When Hg3SeTe2 in I-4m2, No. 119 (with the lattice vectors of Cd3SeTe2) is calculated with B3LYP, the calculated direct gap Eg,dir is 0.259 eV.
Experiment gives unstrained AlSb (zincblende, F-43m) a smallest direct gap of 2.3 eV (0 K, at zone centre). We ran DFT (PBE) on zinc-blende AlSb (-1.5% strain applied along the [001] axis) and found that its calculated direct gap Eg,dir is 1.514 eV.
When yttrium lutetium nickel antimonide (YLu3Ni4Sb4) in P-43m, No. 215 (at 3 GPa) is calculated with HSE03, the calculated direct gap Eg,dir is 0.275 eV.
We ran PBE0@PBE on Tl2CdSe2O6 in R-3m, No. 166 and found that its calculated direct gap Eg,dir is 4.889 eV.